pristine iridium (111) substrate, C atom (bonded to 3 H and C; C-C 1.51 Å; one of 2 alike) of intact adsorbed Ir(acac)3, surface coverage 0.63 nm⁻² by r²SCAN+rVV10 => d$_{min}$(C–H) 1.09 angstrom, largest bonded C–H distance 1.10 angstrom, perpendicular height above the outermost heavy atom of the adsorbate-free substrate 3.2 angstrom
pristine copper (111) substrate, C atom (bonded to 2 H, N and C; one of 2 alike) of intact adsorbed HNEt2, surface coverage 1.14 nm⁻² by r²SCAN+rVV10 => d$_{min}$(C–H) 1.09 angstrom, largest bonded C–H distance 1.10 angstrom, carbon–nitrogen bond length 1.48 angstrom, bonded C–C distance 1.52 angstrom, perpendicular height above the outermost heavy atom of the adsorbate-free substrate 2.9 angstrom
clean m-HfO$_{2}$(-111), C atom (in C2H6N; bonded to 3 H and N; one of 2 alike) of the adsorbed product of the step SiH(NMe2)3 → SiH(NMe2)2* + NMe2*, surface coverage 0.76 nm⁻² by r²SCAN+rVV10 (remark: the product may have lower forms) => d$_{min}$(C–H) 1.08 angstrom, largest bonded C–H distance 1.10 angstrom, carbon–nitrogen bond length 1.45 angstrom, perpendicular height above the outermost heavy atom of the adsorbate-free substrate 2.1 angstrom
bare W(110), C atom (bonded to 2 H and C, and to 3 W of the surface) of intact adsorbed C2H4, coverage 0.88 per nm² by r²SCAN+rVV10 => d$_{min}$(C–H) 1.10 angstrom, largest bonded C–H distance 1.16 angstrom, bonded C–C distance 1.51 angstrom, closest C–W contact distance to the surface 2.34 angstrom, d$_{max}$(C–W) to the surface 2.45 angstrom, perpendicular height above the outermost heavy atom of the adsorbate-free substrate 1.7 angstrom
ZnO(10-10) (wurtzite), hydroxylated, with 3.0 terminal OH/nm², 3.0 bridging OH/nm² and 3.0 H$_{2}$O/nm², C atom (in C6H18N3Zr; bonded to 3 H and N; one of 6 alike) of the adsorbed product of the step O-H* + Zr(NMe2)4 → O-Zr(NMe2)3* + HNMe2, surface coverage 0.75 nm⁻² by r²SCAN+rVV10 (remark: the product may have lower forms) => d$_{min}$(C–H) 1.09 angstrom, largest bonded C–H distance 1.10 angstrom, carbon–nitrogen bond length 1.45 angstrom, perpendicular height above the outermost heavy atom of the adsorbate-free substrate 2.3 angstrom
AlN (0001) face with adsorbed fluorine (F/top-layer Al atomic ratio = 0.75), C atom (in CH3; bonded to 3 H, and to Al of the surface) of reacted InMe3 (split into C2H6In (on Al and F) and CH3 (on Al)), surface coverage 1.00 nm⁻² by r²SCAN+rVV10 (remark: the slab has an unscreened polarization field; other products may be lower) => d$_{min}$(C–H) 1.09 angstrom, largest bonded C–H distance 1.10 angstrom, r(C_ads–Al_surf) 1.96 angstrom, perpendicular height above the outermost heavy atom of the adsorbate-free substrate 0.3 angstrom
Ta$_{2}$O$_{5}$ (amorphous, 4.7 surface OH per nm²), C atom (bonded to 3 H and N; one of 2 alike) of intact adsorbed SiMe3(NMe2), surface coverage 0.79 nm⁻² by r²SCAN+rVV10 (remark: one small patch, and a learned potential made the glass; the surface is metastable, as it has a lower form; at best metastable, as a reacted form is lower) => d$_{min}$(C–H) 1.09 angstrom, largest bonded C–H distance 1.10 angstrom, carbon–nitrogen bond length 1.49 angstrom, perpendicular height above the outermost heavy atom of the adsorbate-free substrate -1.8 angstrom